formula; symmetry; functional; bulk modulus [GPa]
Co3Mn3V2O16; P1; r²SCAN+U; 137